Compound  Symmetry  Case  Theory  Result
cubic BAs  F-43m  interstitial F  DD-RSH-CAM  shortest F–B separation, defect charge +1 1.44 angstrom; shortest F–B separation, defect charge 0 1.39 angstrom; shortest F–As separation, defect charge -1 2.11 angstrom
BN  No. 216  F dopant on a N site (F_N)  HSE06  shortest F–B separation, defect charge +2 1.76 angstrom; Δr(F) from the lattice site, q = +2 0.04 angstrom; shortest F–B separation, defect charge +1 1.63 angstrom; Δr(F) from the lattice site, q = +1 0.19 angstrom; shortest F–B separation, defect charge 0 1.53 angstrom; Δr(F) from the lattice site, q = 0 0.30 angstrom